DFT results

Compound, Case, Theory, Remark, Ground-state Bader charge of O [e], Bader charge of O with the core hole (hole charge included) [e]
α-cristobalite SiO2(101) with 4.9 single silanols per nm², "surface O atom (bonded to Si, and to Ta of the adsorbate; 0.1 Å above the adsorbate-free surface's top heavy atom) beside reacted Ta(NtBu)(NMe2)3 (turned into C10H29N4Ta (with H2 from the slab, on O)), coverage 0.61 per nm²", r²SCAN on r²SCAN+rVV10 geometries, other products may be lower, -1.46, -0.84
amorphous HfO2 surface at a coverage of 6.7 OH per nm², "surface O atom (bonded to 2 H and Hf; donating an H bond to Cl, donating an H bond to O; 1.1 Å below the adsorbate-free surface's top heavy atom) beside intact adsorbed MoOCl4, coverage 0.84 per nm²", r²SCAN on r²SCAN+rVV10 geometries, "one small patch, and a learned potential made the glass; at best metastable, as a reacted form is lower; a bond of the surface opens", -1.45, -0.89
hydroxylated α-Al2O3(0001) surface with 15.3 bridging OH groups per nm², "surface O atom (bonded to 2 Al, and to Hf of the adsorbate; accepting an H bond from O; level with the adsorbate-free surface's top heavy atom) beside the adsorbed product of the step O-H* + Hf(OtBu)4 → O-Hf(OtBu)3* + tBuOH, coverage 0.73 per nm²", r²SCAN on r²SCAN+rVV10 geometries, the product may have lower forms, -1.53, -0.88